First-principles data

Q: What does r²SCAN give for Cl replacing Al at the coincidence interface between Al<sub>3</sub>Sc(111) and Ti(0001) (most stable site, one solute atom per 0.87 nm², matched at 1:4 surface cells, rotated by 0°, Ti strained by -1.6% and -1.6%) (remark: an idealized interface, with no sites tried inside the Ti)?
A: The minimum Cl-Ti distance from the solute is 2.40 Å, the minimum Cl-Sc distance from the solute is 2.86 Å, the minimum Cl-Al distance from the solute is 2.96 Å, the μ_Hirshfeld(Cl solute) is 0.00 μB and the Cl solute Voronoi volume is 17.5 Å3.